Computed values

According to DFT-PBE, BST50 (space group R3m, #160) (-2.4% biaxial strain in the (0001) plane) (remark: doubtful) has a hole mass (harmonic mean over directions) of 1.287 m_e.

According to MACE-MPA-0 (machine-learned potential), MgZnO2 (space group Pmn2_1, #31) (-2% uniaxial strain along [010]) has an energy relative to the unstrained cell of 1.876 meV/atom and a uniaxial stress, positive in tension of -2.416 GPa.